First-principles data

| Compound | Symmetry | Case | Functional | Remark | Result |
|---|---|---|---|---|---|
| strontium orthogermanate | P2₁/c, No. 14 | gallium substituting for germanium (GaGe), site fraction 1/4 | PBEsol | - | net spin moment of the cell 1 μB; largest spin moment on one atom 0.492 μB |
| In₄P₃Sb | P1, No. 1 | neutral vacant phosphorus site (VP) (site 1 of 3), 32-atom cell, chemical potentials of the pure elements | r²SCAN+rVV10 | doubtful: it includes the strain energy of another functional's geometry | defect formation energy 2.8 eV |
| Al₃Rh₂Hf₃ | P-62m, No. 189 | germanium substituting for aluminum (GeAl), site fraction 1/9 | TM | - | density of states within about 0.4 eV of the Fermi level 0.467 states/eV per atom |
| NiRuY₂ | Fm-3m, No. 225 | - | SevenNet-0 (machine-learned potential) | - | volume 20 Å³ per atom |
| Al₂CuTi | P1, No. 1 | neutral copper antisite on the aluminum site (CuAl) (next to 9 Al and 3 Cu), 36-atom simulation cell | HSE06 | - | density of states within about 0.4 eV of the Fermi level 0.511 states/eV per atom |
| Ge6S3SeTe2 | P1 | As substituting for Te (site 1 of 2), 1 in 4 | HSE06 | doubtful: it includes the strain energy of another functional's geometry | substitution energy 0.5 eV |
| WSTe | P-6m2, No. 187 | neutral vacant tungsten site (VW) (next to 6 S), 24-atom simulation cell | r²SCAN+D3(BJ) | - | mean outward shift of the defect site's first shell of neighbours 0.082 Å; largest shift of a host atom 0.121 Å |
| PdCoLaP₂ | - | thin film exposing the (110) face, ~8 Å thick ({100} of the parent tetragonal lattice), outermost Co replaced by Ru | HISS | - | density of states within about 0.2 eV of the Fermi level 0.457 states/eV per atom |
| PtCu2 | P-3m1 | (10-10) surface, 11.6 Å film | r2SCAN | - | mean distance to the nearest neighbour 2.524 Å; distance between the film's outermost nuclei 10.80 Å; shortest distance between two atoms 2.436 Å |
| NiRuTi₂Ge₂ | Pmn2₁, No. 31 | (100) facet, 7.6 Å thick film | r2SCAN | - | work function 4.5 eV |
| KNCO | R3m, No. 160 | silicon substituting for nitrogen (SiN), site fraction 1/16 | PET-OMat-S (machine-learned potential) | - | substitution energy 4.2 eV |
| NbTa₂TiC₄ | P4/mmm, No. 123 | (110) facet, 4.4 Å thick film | r2SCAN | - | surface energy 1.9 J/m² |
| Ni₄GdAs₂ | P4₂/mnm, No. 136 | - | PBEsol | - | volume 14 Å³ per atom |
| AlInSr₆ | I4/mmm, No. 139 | - | r2SCAN | - | energy of formation -0.2 eV per atom |
| IrCeSb | Pnma, No. 62 | (010) facet, 6.8 Å thick film | MS-B86bl | - | ionization potential 3.4 eV |
| MgAg5Ga6 | C2/m | (010) surface, 13.2 Å film | LDA | - | density of states within about 0.2 eV of the Fermi level 0.373 states/eV per atom |
| Ga₆VTi₅ | Immm, No. 71 | - | r2SCAN | - | calculated band gap 0.0 eV |
| InAu₂Sr | P6₃/mmc, No. 194 | (10-10) facet, 8.3 Å thick film | HSE06 | - | density of states within about 0.2 eV of the Fermi level 0.546 states/eV per atom |
| Ti3GaAl2 | C2/m | (100) surface, 8.4 Å film | PBEsol | - | density of states within about 0.2 eV of the Fermi level 1.227 states/eV per atom |
| LiScPtGe | F-43m | Ga substituting for Ge, 1 in 8 | HSE06 | - | calculated widest gap near the Fermi level 1.346 eV; calculated gap between filled and empty levels 0.000 eV |
| Ca2W2N5 | C2/m | (001) surface, 11.4 Å film | r²SCAN+SOC | doubtful: it includes the strain energy of another functional's geometry | surface energy 0.8 J/m² |
| CuAg₃ | P4/mmm, No. 123 | (110) facet, 6.0 Å thick film | HSE03 | doubtful | density of states within about 0.2 eV of the Fermi level 0.366 states/eV per atom |
| TcSrO₃ | C2/m, No. 12 | (001) facet, 8.2 Å thick film | PBEsol | - | surface energy 1.1 J/m² |
| RuVTi₂O₆ | R3, No. 146 | neutral vacant titanium site (Va(Ti)) (site 2 of 2), 40-atom cell, chemical potentials of the pure elements | r²SCAN+rVV10 | doubtful: it includes the strain energy of another functional's geometry | defect formation energy 3.6 eV |